According to r²SCAN, Sc4CoAl3 (P4/mmm, tetragonal) has a single-crystal elastic constant C11 of 130 GPa, a single-crystal elastic constant C12 of 59.3 GPa, a single-crystal elastic constant C13 of 74.8 GPa, a single-crystal elastic constant C33 of 94.5 GPa, a single-crystal elastic constant C44 of 88.2 GPa and a single-crystal elastic constant C66 of 91.6 GPa.
At the r²SCAN+rVV10 level, Cs2SnBr2F4 (I4/mmm, tetragonal) shows an effective hole mass parallel to the ab plane of 2.2 m_e and a hole effective mass along [001] of 1.9 m_e.
At the r²SCAN+rVV10 level, C12H18BBrN3P (P-1, triclinic) shows a bulk modulus K of 9 GPa.
According to r²SCAN, La2AgAl3 (P63/mmc, hexagonal) has a single-crystal elastic constant C11 of 135 GPa, a single-crystal elastic constant C12 of 43.0 GPa, a single-crystal elastic constant C13 of 42.9 GPa, a single-crystal elastic constant C33 of 123 GPa and a single-crystal elastic constant C44 of 40.6 GPa.
According to r²SCAN, Rb2Pt3US6 (Fmmm, orthorhombic) has a width of the fully spin-polarized energy window below the VBM of 0.68 eV and an absolute difference between majority- and minority-spin CBM energies of 0.64 eV.
At the r²SCAN level, Nb2Fe3Sn (P63/mmc) shows a N_4d(E_F) of Nb in states/(eV·Nb atom) of 0.94, a N_3d(E_F) of Fe in states/(eV·Fe atom) of 0.50, a N_5s(E_F) of Sn in states/(eV·Sn atom) of 0.012 and a N_5p(E_F) of Sn in states/(eV·Sn atom) of 0.13.
At the r²SCAN+rVV10 level, MgSb3 (Pmm2, orthorhombic) shows an ω_p of 4.59 eV, a Fermi-surface rms average of v_F of 8.61 ×10⁵ m/s, a ρλ of 22.9 ×10⁻¹⁶ Ω m², a ħω_p,min of 2.39 eV, a largest principal value of ω_p of 5.79 eV and a ρ_0λ along the best axis of 17.0 ×10⁻¹⁶ Ω m².
According to r²SCAN, Cs3Au2Br (Immm, orthorhombic) has a nearest-neighbour Cs–Au distance of 3.64 Å and a nearest-neighbour Cs–Br distance of 3.64 Å.